Simulation summary

- Nb5WMn4 in P4/mmm: DFT (r2SCAN) (remark: doubtful: the reference from which the result counts may be unsound) formation energy from the elements 0.03 eV atom⁻¹
- Pb2SnCd3Na3K3S12 in C2, no. 5: DFT-PBEsol (remark: doubtful: it relaxed to a cell whose proportions differ from the given one's by over 8%) formation energy from the elements -0.72 eV atom⁻¹
- BiPTe in Pnma, no. 62: DFT-PBEsol formation energy from the elements 0.06 eV atom⁻¹
- Sn2SiGe4C in Pm, no. 6: PET-OMat-S (machine-learned potential) formation energy from the elements 0.32 eV atom⁻¹
- Al4RhIr2Ca in R-3m, no. 166: PET-OMat-S (machine-learned potential) formation energy from the elements -0.80 eV atom⁻¹
- ZnPd14Sc in P4/mmm, no. 123: DFT (r2SCAN) formation energy from the elements -0.32 eV atom⁻¹
- Al6Ga4PdAgLi6 in P-62m, no. 189: AM05 (remark: doubtful: it includes the strain energy of another functional's geometry) formation energy from the elements -0.29 eV atom⁻¹
- Sr2Ag2In in C2/c: DFT (LDA) (remark: doubtful: it includes the strain energy of another functional's geometry) formation energy from the elements -0.37 eV atom⁻¹